Simulation summary

OH-terminated SiO₂(101) (α-cristobalite, single silanols, 4.9 OH nm⁻²), etch step (*O)Si(OH)3 + HCOOH(g) → *OH + Si(OCHO)(OH)3(g) (HCOOH breaking the last Si-O back bond; once the site has reacted with 2 H2O), in-plane cell area of 1.63 nm²; rev-vdW-DF2//r2SCAN+rVV10 (remark: not checked against measurements); adsorption energy before reaction (negative if bound) -0.84 eV; reaction energy (from the separated reactants to the separated products) 0.81 eV; reaction energy (from the separated reactants to the separated products, at the best site found) 0.70 eV; reaction energy (from the separated reactants to the adsorbed products, before desorption) -0.31 eV; desorption energy of the gaseous product 1.13 eV
H/Si(001)-(2×1), H-covered everywhere but the reaction site, reaction Si2H6(g) → Si2H5* + H* (dissociative adsorption; Si2H5 goes to the Ge atom and H to the Si atom) at the two atoms of one dimer (bare Si and bare Ge), surface supercell of 2.36 nm²; r2SCAN+rVV10 (remark: not checked against measurements); adsorption energy before reaction (negative if bound) -0.51 eV; reaction energy (from the separated reactants to the product) -2.28 eV